Computed values

Compound  Symmetry  Case  Functional  Remark  Result
melilite-type Be2Y2SiO7 (1 0 0) surface  -  7.3 Å thin film  HISS  doubtful: it includes the strain energy of another functional's geometry  surface energy 1.40 J/m2
HfW3C4  P-1  -  DFT (r2SCAN)  -  lattice constant a 3.112 Å; lattice constant b 5.398 Å; lattice constant c 5.473 Å
SrNb5O8  P4/m  B(i)× center, vs. pure elements, 28 atoms/cell  DFT (LDA)  doubtful: it includes the strain energy of another functional's geometry  defect formation energy -0.16 eV
Ni2InSn3  Pn-3m  -  DFT (r2SCAN)  -  energy of formation -0.17 eV/atom